Simulation summary

[ωB97M-V//ωB97X-D3(BJ)] reaction OsI2(g) + e⁻ → OsI(g) + I⁻(g) (remark: not checked against measurements; includes a large, rough spin-orbit shift): 0 K thermochemical threshold energy = -0.02 eV
[PBEsol ΔSCF on r2SCAN+rVV10 geometries] Si3N4 (amorphous, 4.3 NH2 + 4.3 NH per nm²), O atom (in C2F3O2; bonded to C, and to Si of the surface) of reacted CF3COOH (split into C2F3O2 (on Si) and H (on N)), surface coverage 0.86 nm⁻² (remark: not checked against measurements; one small patch, and a learned potential made the glass; the surface is metastable, as it has a lower form; other products may be lower): ΔBE(O 1s) vs. O bonded to C in CF3COOH(g) = -1.74 eV
[scalar-relativistic r2SCAN] isolated neutral S–Nb atom pair, lowest of the calculated electronic states: relative energy E_rel of the second-lowest vs. the lowest electronic configuration found at 0.2 Å = 0.02 eV, relative energy E_rel of the second-lowest vs. the lowest electronic configuration found at 0.25 Å = 0.23 eV, relative energy E_rel of the second-lowest vs. the lowest electronic configuration found at 0.3 Å = 0.34 eV, relative energy E_rel of the second-lowest vs. the lowest electronic configuration found at 0.35 Å = 0.30 eV, relative energy E_rel of the second-lowest vs. the lowest electronic configuration found at 0.6 Å = 0.76 eV, relative energy E_rel of the second-lowest vs. the lowest electronic configuration found at 0.7 Å = 0.27 eV
[HSE06] V_O + 2 F near the a-HfO2/a-InGa3Zn2O8 interface, 0.1 Å deep in a-HfO2, measured from interface 2 (remark: one site in one model; the defect moves or rebonds away from this site; a lower structure may be missing; not checked against measurements): BE (positive if bound) vs. 2 separate interstitial F 4.0 Å into a-HfO2, E_F at the a-InGa3Zn2O8 gap centre = 0.31 eV, binding energy, positive = bound, referenced to 2 separate F interstitial atoms 4.0 Å into the amorphous HfO2, at E_F = E_C(a-InGa3Zn2O8) = 0.31 eV
[PBEsol] amorphous SiO2 with 4.1 Si-CH3 per nm², band of the Si-C stretch of CH3 bonded to Si (mixed with the motion of the slab's own bonds; 4 modes per cell), 1.5 nm² cell (remark: such values missed their lab check in r2SCAN+rVV10; one small patch, and a learned potential made the glass; less sure, as it couples to atoms that were held): intensity-weighted band center in the harmonic approximation = 757 cm^-1
[DD-PBE0 on HSE06 geometries] monoclinic HfO2, Ta on the Hf site, charge -1, spin 1, about C1 symmetry, nucleus: Ta with 7 O at 2.10 to 2.26 Å, part of the defect and with the most spin (remark: transition-metal guests' couplings missed their lab check; the orbital term is left out, and may be large; the isotropic part lacks core polarization): ¹⁸¹Ta anisotropic hyperfine parameter b (A∥ = a + 2b) = 19.6 MHz
[r2SCAN+rVV10] TiN(100) (clean surface), tetrakis(dimethylamido)hafnium adsorbed on a full inhibitor layer of butanethiol (bound by BuSH → C4H9S* + ½ H2; 5.6 per nm²), less one molecule per cell,, lateral cell area: 1.78 nm² (remark: not checked against measurements; its electronic state is in doubt; the reference layer relaxed to a lower form): molecular adsorption energy, E(surface + molecule) − E(surface) − E(molecule) = -0.63 eV
[HSE06] O vacancy close to the Al0.25Ga0.75N(0001)/Al2O3 interface, N-face (000-1) Al0.25Ga0.75N/a-Al2O3 interface 2, site 2.9 Å into the Al2O3, bonded to 3 Al (remark: one site in one model; includes a wider rearrangement of the stack; a lower structure may be missing; this method missed its lab check): Fermi level position above the Al0.25Ga0.75N VBM where the stable charge state changes between +2 and 0 = 1.96 eV, CTL (+2/0) depth below the Al0.25Ga0.75N CBM = 1.76 eV, E(+2/0) − E_V, with E_V of amorphous Al2O3 = 2.76 eV, trap depth below the conduction band of amorphous Al2O3, +2/0 transition = 2.68 eV
[PBE0-D3(BJ)/SMD//B3LYP-D4] aqueous cleavage of the Si-O bond of Si((CH2)3NH2)(OH)2-OSiH3 (a cluster model of a low-k film or a silane's monolayer) by HF with H3O⁺, 3 extra explicit H2O, [preassociated etchant] = 1 M, associative alternative to the lowest-energy path found (remark: this method missed its lab check): Gibbs free energy barrier at 25 °C (largest rise from the reactants or any preceding minimum) = 58.6 kJ mol⁻¹
[PBEsol ΔSCF on r2SCAN+rVV10 geometries] clean Ge(100)-p(2×2) with buckled dimers, O atom (bonded to C, and to Ge of the surface) of intact adsorbed acetic acid, surface coverage 0.78 nm⁻² (remark: not checked against measurements; less sure, as electrons probably drifted into a level that the hole pulls down): ΔBE(O 1s) vs. O bonded to C in AcOH(g) = -0.21 eV
[ωB97M-V/C-PCM//B3LYP-D4] the aqueous cleavage of the Si-N bond of Si(NH2)3-NHSi(OH)3 (a cluster model of silicon nitride) by HF2⁻, 3 further explicit waters, etchant at 1 mol/L, associative path (remark: this method missed its lab check; probably overstates the barrier, as another protonated group would leave first; ωB97M-V's Si-N barriers are far below those from measured etch rates): Gibbs free energy barrier at 25 °C (largest rise from the reactants or any preceding minimum) = 50.8 kJ mol⁻¹, log10 k (Eyring, per bond, k in s⁻¹, 25 °C, 1 M etchant) = 3.9
[LAK + Boltzmann transport with a constant mean free path] B1 TaC, at the r2SCAN equilibrium geometry (remark: the same calculation in r2SCAN missed its lab check): n_H(295 K) from the magnitude of the mean Hall coefficient = 6.36 ×10²² cm⁻³, Hall mobility μ_H at 295 K per nanometer of mean free path = 1.41 cm² V⁻¹ s⁻¹
[HSE06 on r2SCAN+rVV10 geometries] antipolar orthorhombic Pbca HfO2 with a tellurium cation fraction of 3.12%, zero stress, one Hf31TeO64 special quasirandom structure (SQS) (remark: not checked against measurements): calculated energy gap (counting any defect levels) = 4.7 eV
[scalar-relativistic r2SCAN] isolated neutral Na–Y atom pair, lowest-energy state found, classical scattering from the repulsive branch, Y incident on Na at rest, as a function of laboratory energy (remark: not checked against measurements): stopping cross section due to elastic nuclear collisions at 487 eV = 551 eV Å², stopping cross section due to elastic nuclear collisions at 1460 eV = 906 eV Å², stopping cross section due to elastic nuclear collisions at 4867 eV = 1500 eV Å², stopping cross section due to elastic nuclear collisions at 14602 eV = 2040 eV Å²
[r2SCAN on r2SCAN+rVV10 geometries] Sc in place of Al paired with a vacancy of N at the 180° domain wall on (10-10) in wurtzite AlN, the zigzag inversion boundary IDB*, charge +1, defect at (0.333, 0.667, 0) and (0.333, 0.667, -0.5) of the non-polar parent's cell, one defect per 93 Å² of wall (remark: not checked against measurements; uncorrected for its images' field, which can attract the wall): E_b to the domain wall (positive if attractive) = 0.240 eV, energy difference between the two domains (absolute value) = 0.217 eV
[r2SCAN+rVV10] 1L-MoS2 after S → Cl exchange of 1.4 S per nm², lateral cell area of 1.40 nm²: VBM position of the slab on the absolute vacuum scale = -4.69 eV, slab E_C relative to the vacuum level = -4.35 eV